DFT results

compound & space group & case & method & result \\
\hline
C$_3$Hf$_4$S$_2$V & P$\bar{3}$m1, No. 164 & j: 0.45, double counting: fixed, bands: r2scan, kelvin: 600 & r2SCAN+DMFT at 600 K with J = 0.45 eV and a fixed double counting, paramagnetic & paramagnet's gap by DMFT 0.0 eV; mass enhancement by DMFT 1.37; electronic heat capacity coefficient γ by DMFT, per formula unit 10.5 mJ/(mol K²); paramagnet's largest lasting local moment along one axis by DMFT 0.57 μB; largest instantaneous local moment along one axis by DMFT 1.84 μB \\
NiO$_5$Si$_2$ & Pbam, No. 55 & - & r2SCAN+U & magnetic moment 0.00 μB per atom \\
C$_2$Mg$_{19}$N$_7$OS$_2$Sb & P6$_3$/mmc, No. 194 & - & r²SCAN & volume 14.3 Å³ per atom \\
As$_7$Cl$_6$FTe$_7$ & R3, No. 146 & - & r2SCAN+rVV10 & formation energy -0.46 eV per atom \\
AgCoO$_6$Se$_2$ & P2$_1$/c, No. 14 & - & HSE06 & magnetic moment 0.40 μB per atom \\
Ca$_2$GaN$_4$P & I$\bar{4}$, No. 82 & - & r²SCAN & volume 12.4 Å³ per atom \\
MgNi$_3$S$_4$ & R$\bar{3}$m, No. 166 & double counting: fixed, bands: r2scan, kelvin: 600 & r2SCAN+DMFT at 600 K with a fixed double counting & magnetic ions' share of the states at the poorer edge of the gap by DMFT, taken as 0 if there is no gap or a wide band sets it 0.00 % \\
Co8Sn & I4/mmm & double counting: fixed, bands: r2scan, kelvin: 600 & r2SCAN+DMFT at 600 K with a fixed double counting, paramagnetic & paramagnet's gap by DMFT 0.0 eV; paramagnet's largest lasting local moment along one axis by DMFT 0.63 μB; largest instantaneous local moment along one axis by DMFT 1.54 μB \\
BaWCu2 & Pmmn & - & r²SCAN & magnetic moment 0.00 μB per atom \\
Be4SiN4 & Cm & (010) surface & r²SCAN & ionization energy 6.23 eV \\
CoNiSe$_4$ & Pca2$_1$, No. 29 & - & r²SCAN & bulk modulus 84 GPa \\
CaSnO3 & Pnma & (010) surface & r²SCAN & surface energy 1.39 J/m² \\